First-principles data

With r²SCAN shifted to the HSE06 gap, we obtain for rhombohedral MoAc6O12 (R-3, no. 148) an ordinary refractive index at 589 nm of 2.16 and an index of refraction along c at a wavelength of 589 nm of 2.10.

Calculations on monoclinic Tl2SeS4 (C2/m, no. 12) with DFT-HSE06 yield a calculated lowest direct bandgap of 1.44 eV, a calculated E_gap with SO coupling of 0.84 eV and a calculated minimum direct band gap with spin-orbit coupling of 1.37 eV.

With DFT-r2SCAN, we obtain for orthorhombic Cu4NbTi (Immm, no. 71) a ΔH_f of -0.07 eV/atom.

Calculations on rhombohedral GaPt3Mg2 (R-3m, no. 166) with DFT-r2SCAN yield a Re ε_r at 633 nm wavelength of -4.4 and an imaginary relative permittivity (2nk) at 633 nm of 21.

Calculations on monoclinic AlSc6P2Se3 (C2/m, no. 12) with DFT-r2SCAN yield a ρλ figure of merit along the worst transport axis of 33.1 ×10⁻¹⁶ Ω m².

With r²SCAN+rVV10, we obtain for monoclinic Tl2SbCl5 (C2, no. 5) a shortest Sb–Cl bond length of 2.43 Å and a shortest Tl–Cl bond length of 3.05 Å.

With r²SCAN+U shifted to the HSE06 gap, we obtain for monoclinic NiCuNa2F6 (P21/c, no. 14) a RI (long-wavelength limit) of 1.47, an optical permittivity ε_opt of 2.16, a refractive index n (λ = 589 nm) of 1.48, a Δn(λ → ∞) of 0.046, a refractive-index anisotropy at 589 nm of 0.052 and an Abbe number (ν_d) of 55.

With DFT-r2SCAN, we obtain for FePd2Cu5 (Pbam) a total magnetic moment per atom of 0.47 μB/atom.

With r²SCAN+rVV10, we obtain for monoclinic YS2H2Cl (P21/m, no. 11) a hole density-of-states effective mass of 1.9 m0, an effective density of states at the valence band edge at 300 K of 6.7e+19 cm^-3 and a valence-band separation E_v1 − E_v2 of 0.35 eV.

Calculations on Y2C (Fd-3m) with DFT-r2SCAN yield a number of electrons in occupied 4d states per Y atom of 1.9, a number of electrons in occupied 2p states per C atom of 3.4 and a barycentre of the filled part of the C 2p band referenced to the Fermi energy of -2.06 eV.

With r²SCAN+rVV10, we obtain for monoclinic C8H10Cl2MnN4O2 (C2/c, no. 15) a number of electrons in occupied 2p states per N atom of 3.2, an occupied N 2p band centre relative to the VBM of -5.27 eV, a number of electrons in occupied 1s states per H atom of 0.5, an occupied H 1s band centre relative to the VBM of -7.09 eV, a number of electrons in occupied 3p states per Cl atom of 5.7 and an occupied Cl 3p band centre relative to the VBM of -2.54 eV.

Calculations on monoclinic HgCsF6 (C2/m, no. 12) with DFT-r2SCAN yield an electron m* at 9° relative to the a axis of 8.2 m0, an electron effective mass along b of 14 m0 and an effective electron mass at 9° to the ab-plane normal of 24 m0.

With r²SCAN+U, we obtain for 2H-CoBaO3 (P63/mmc, no. 194) an effective density of states at the valence band edge at 300 K of 6.5e+19 cm^-3, a ΔE to next VB (same spin) of 0.33 eV and an energy distance to the opposite-spin VBM of 0.29 eV.

With r²SCAN + spin-orbit coupling, we obtain for orthorhombic PdNaKTe2 (Cmc21, no. 36) a valence-band spin splitting of 67 meV, a spin-splitting coefficient α_VB of 0.54 eV Å and a conduction-band spin splitting of 34 meV.

With DFT-r2SCAN, we obtain for tetragonal Pt4Pd2Mg2P (I4/mmm, no. 139) an unscreened Drude ħω_p of 3.96 eV, a smallest principal value of unscreened ħω_p of 3.88 eV, a first (lowest) plasmon energy of 16.74 eV, a quasi-static Q_LSPR (−ε_1/ε_2) at 633 nm of 0.29, a fraction of incident sunlight absorbed by an opaque specimen of 40 % and a daylight transmission at 10 nm thickness of 29 %.

Calculations on orthorhombic CuGd2Si3 (Fmmm, no. 69) with DFT-r2SCAN yield a ρλ figure of merit along the worst transport axis of 44.5 ×10⁻¹⁶ Ω m².

Calculations on monoclinic Fe12Zr2As7 (Pm, no. 6) with DFT-r2SCAN yield a g(E_F) of 0.44 per eV per atom.

Calculations on orthorhombic NiCoTi2 (Amm2, no. 38) with DFT-r2SCAN yield a shortest Ti–Co bond length of 2.47 Å and a shortest Ti–Ni bond length of 2.50 Å.

Calculations on monoclinic C28H22CuF12N8OP2 (C2, no. 5) with r²SCAN+rVV10 yield a mean Bader atomic volume of copper of 10.6 Å^3, a mean Bader atomic volume of carbon of 10.3 Å^3, a mean Bader atomic volume of phosphorus of 2.1 Å^3, a mean Bader atomic volume of oxygen of 18.3 Å^3, a mean Bader atomic volume of nitrogen of 13.2 Å^3 and a mean Bader atomic volume of hydrogen of 5.6 Å^3.

With r²SCAN+rVV10, we obtain for triclinic C16H20Mo6N6O22Zn (P-1, no. 2) an a-axis electron effective mass of 0.92 m0 and an electron effective mass at 2° from the c axis of 20 m0.

With DFT-r2SCAN, we obtain for MgZn(TeO3)2 (C2/c) an effective mass of holes in a direction inclined at 9° to [10−1] of 1.2 m0, an effective mass of holes in a direction inclined at 13° to [101] of 3.5 m0 and a hole mass along the b-axis of 4.4 m0.

Calculations on Mn2SmO5 mullite with r²SCAN+U yield a ratio of bulk modulus to shear modulus of 2.01, a longitudinal wave velocity of 6.82 km s⁻¹, a transverse sound velocity of 3.73 km s⁻¹, a mean acoustic wave velocity of 4.16 km s⁻¹, a T_Debye of 552 K and a minimum lattice thermal conductivity of 1.6 W/m·K.

With r²SCAN+rVV10, we obtain for orthorhombic Bi2SeS2 (Immm, no. 71) an electron DOS mass m_de of 0.70 m0, a N_c at 300 K of 1.5e+19 cm^-3, an energy offset of the second conduction band from the first of 0.35 eV, an effective mass of a hole (m*_h) of 0.30 m0, a hole density-of-states effective mass of 0.92 m0 and an effective density of states at the valence band edge at 300 K of 2.2e+19 cm^-3.

With DFT-r2SCAN, we obtain for cubic GaCuPdZr (F-43m, no. 216) an optical reflectivity R at 450 nm of 45 %, an optical reflectivity R at 550 nm of 41 %, an optical reflectivity R at 633 nm of 50 % and an optical reflectivity R at 650 nm of 51 %.

With DFT-r2SCAN, we obtain for orthorhombic PdV2Ti (Ama2, no. 40) a ρλ figure of merit along the worst transport axis of 30.8 ×10⁻¹⁶ Ω m² and a spin polarisation of the current of -2 %.

Calculations on monoclinic C3H2K2O5 (P21/c, no. 14) with r²SCAN+rVV10 yield a linear pressure coefficient of E_g of 5.4 meV/GPa, a calculated slope of E_g versus the natural logarithm of volume of -0.16 eV, a calculated slope of the minimum direct gap vs. ln(V/V_0) of -0.28 eV and an inverse volume compressibility of 29.6 GPa.

With r²SCAN+U, we obtain for trigonal PuBaNaCl6 (P-31c, no. 163) a main component V_zz of the EFG tensor at Na of 0.07 ×10²¹ V/m², a quadrupole asymmetry parameter for sodium of 0.11, a magnitude of the Na quadrupole coupling constant of 0.175 MHz, a highest Na NQR frequency of 0.088 MHz, a main component V_zz of the EFG tensor at Ba of -0.40 ×10²¹ V/m² and a quadrupole asymmetry parameter for barium of 0.04.

With DFT-r2SCAN, we obtain for orthorhombic Ag3Pd2Ba3 (Cmcm, no. 63) a calculated band-gap energy of 0.00 eV.

With DFT-r2SCAN, we obtain for orthorhombic Ni6Co5V (Immm, no. 71) an average volume per atom of 10.8 Å³/atom.

With DFT-r2SCAN, we obtain for Pd4Cu5Ge (P-1) an average Bader charge of Pd of -0.32 e, an average Bader charge of Cu of 0.17 e and an average Bader charge of Ge of 0.41 e.

Calculations on RbInNpCl6 (P42nm) with r²SCAN+U yield an average volume per atom of 37.5 Å³/atom.

With DFT-r2SCAN, we obtain for orthorhombic RuV3 (Immm, no. 71) a calculated band-gap energy of 0.00 eV.